## AlN(0001) surface with three F atoms per four surface Al atoms, surface Al atom (bonded to 3 N and F; 1.8 Å below the adsorbate-free surface's top heavy atom; one of 3 alike) beside reacted SiMe3Cl (split into C3H9Si (on F) and Cl (on Al)), coverage 1.00 per nm²
r2SCAN+rVV10 results
remark: the slab has an unscreened polarization field; other products may be lower
smallest bonded Al–N distance: 1.86 Å
maximum bond distance r_max(Al–N): 1.90 Å
Al–F bond length: 1.96 Å